First-principles data

| compound | symmetry | theory | calculated VBM–CBM gap [eV] | lab value |
|---|---|---|---|---|
| 4H-AlN | P63mc, No. 186 | r2SCAN+rVV10 | 4.63 | AlN (4H, P63mc): band gap = 5.9 eV (film, 298 K, approximate value, epitaxial layer on 4H-SiC, reflectance spectra) |
| ordered Hg0.25Zn0.75Sb2 | P21, No. 4 | DFT-HSE06 | 0.99 | - |
| ordered SiTe0.5S1.5 | P2221, No. 17 | DFT-HSE06 | 2.31 | - |
| ordered In1.2Ga0.8Te5 | P4/m, No. 83 | DFT-HSE06 | 1.48 | - |
| KAg3Sn4Si6As12 | R3m, No. 160 | DFT-HSE06 | 0.50 | - |
| Zr2TiGeO8 | I-42m, No. 121 | DFT-HSE06 | 3.97 | - |
| Ca(OF2)2(PF6)2 | P-1 | DFT-HSE06 | 6.21 | - |
| ordered Ga0.25Al0.75As | R3m, No. 160 | DFT-HSE06 | 2.02 | Ga0.25Al0.75As (alloy, F-43m): band gap = 2.0 eV (300 K, indirect, Schottky barrier photoresponse) |
| titanite-type CaGe2O5 | C2/c, No. 15 | DFT-HSE06 | 4.73 | - |
| ZnSeO3 | Pnma, No. 62 | DFT-HSE06 | 5.18 | - |
| Ba4Al4Si3As | P-6m2, No. 187 | r2SCAN+rVV10 | 0.00 | - |
| SbP | Cmc21, No. 36 | r2SCAN+D4 | 0.35 | - |